Computed values

Compound  Space group  Case  Method  Remark  Result
alpha-aluminium oxide  R-3c  defect pair of a C atom occupying an O lattice site and a Ga atom occupying an Al lattice site, charge +3, spin 1/2, about C1 symmetry, nucleus: Al with 5 O at 1.76 to 2.08 Å and 1 C at 2.16 Å, 2.16 Å from the atom with the most spin  HSE06  -  e²qQ/h of ²⁷Al 5.97 MHz; η 0.82; spin density integrated over the atom's Voronoi cell 0.037 electrons; net s-electron spin within the atom's projector augmented-wave sphere 0.003 electrons; p-orbital spin population in the atom's PAW sphere 0.008 electrons; d-orbital spin population in the atom's PAW sphere 0.007 electrons
aluminium nitride  -  Mn atom occupying an Al lattice site, charge +1, spin 3/2, about Cs symmetry, nucleus: Al with 4 N at 1.87 to 1.93 Å, 3.15 Å from the atom with the most spin, mean of 2 alike  r2SCAN on HSE06 geometries  -  e²qQ/h of ²⁷Al 4.15 MHz; spin density integrated over the atom's Voronoi cell 0.011 electrons
alpha-quartz germanium oxide  P3_121  defect pair of an Al atom occupying a Ge lattice site and a vacancy on the O sublattice, charge 0, spin 1/2, about C1 symmetry, nucleus: Al with 4 O at 1.69 to 1.97 Å, part of the defect, 4.35 Å from the atom with the most spin  HSE06  -  e²qQ/h of ²⁷Al 17.4 MHz; η 0.15; spin density integrated over the atom's Voronoi cell 0.001 electrons
HfZrO4  Pc  Al on Hf's site next to Al on Hf's site, polar orthorhombic phase, Hf and Zr in alternate (001) planes, charge -1, spin 1/2, about C1 symmetry, nucleus: Al with 6 O at 1.86 to 2.03 Å, part of the defect, 1.86 Å from the atom with the most spin  r2SCAN on HSE06 geometries  this charge is never the stable one  e²qQ/h of ²⁷Al -5.91 MHz; spin density integrated over the atom's Voronoi cell -0.009 electrons
β-gallia  C2/m  defect pair of an Al atom occupying a Ga lattice site and a Ca atom occupying a Ga lattice site, charge +1, spin 1, on the Ga site with 6 O at a mean 2.00 Å and the Ga site with 6 O at a mean 2.00 Å, about C1 symmetry, nucleus: Al with 6 O at 1.88 to 1.96 Å, part of the defect, 5.24 Å from the atom with the most spin  PBEsol on HSE06 geometries  -  e²qQ/h of ²⁷Al 2.19 MHz; spin density integrated over the atom's Voronoi cell -0.005 electrons
h-BN  P63/mmc  Al on B's site next to N on B's site, at the measured lattice, charge -1, spin 1/2, about C1 symmetry, nucleus: Al with 3 N at 1.80 Å, part of the defect, 2.41 Å from the atom with the most spin  HSE06  this charge is never the stable one; a lower, rearranged state exists  e²qQ/h of ²⁷Al 6.75 MHz; η 0.34; spin density integrated over the atom's Voronoi cell 0.250 electrons; net s-electron spin within the atom's projector augmented-wave sphere 0.045 electrons; p-orbital spin population in the atom's PAW sphere 0.070 electrons; d-orbital spin population in the atom's PAW sphere 0.014 electrons
cubic yttrium(III) oxide  -  defect pair of an Al atom occupying an Y lattice site and an Al atom occupying an Y lattice site, charge -1, spin 1/2, on the Y site with 6 O at a mean 2.28 Å and the Y site with 6 O at a mean 2.28 Å, about C1 symmetry, nucleus: Al with 4 O at 1.82 to 1.86 Å, part of the defect, 3.26 Å from the atom with the most spin  DD-PBE0 on HSE06 geometries  -  e²qQ/h of ²⁷Al 14.1 MHz; spin density integrated over the atom's Voronoi cell 0.006 electrons
C  Fd-3m  Al on C's site next to N on C's site, charge -1, spin 1/2, about Cs symmetry, nucleus: Al with 1 N at 1.71 Å and 3 C at 1.78 to 1.80 Å, part of the defect, 2.64 Å from the atom with the most spin  HSE06  -  e²qQ/h of ²⁷Al 8.86 MHz; η 0.09; spin density integrated over the atom's Voronoi cell 0.002 electrons; p-orbital spin population in the atom's PAW sphere -0.002 electrons; d-orbital spin population in the atom's PAW sphere 0.001 electrons